DFT results

Within HSE06, a defect pair of lanthanum on the hafnium site and yttrium on the hafnium site in m-hafnium oxide (remark: the host may rearrange around La_Hf–Y_Hf(0)) is found to have a binding energy E_b (neutral pair from neutral constituents, positive means attraction) of 0.96 eV.

A defect pair of boron on the silicon site and boron on the silicon site in quartz (silica) [P3_221] was studied in r2SCAN, where its binding energy E_b (B_Si[1-] + B_Si[0] → (B_Si-B_Si)[1-], positive means attraction) equals 0.59 eV and its binding energy E_b (B_Si[1-] + B_Si[1-] → (B_Si-B_Si)[2-], positive means attraction) equals -1.34 eV.